First-principles data

GW (G₀W₀@r2SCAN) run on Ba3ZrTi2O9 (space group Amm2), at 6 GPa finished: calculated energy band gap = 3.65 eV
r2SCAN run on Ga4InAs3P2 (space group R3m) finished: calculated energy band gap = 0.63 eV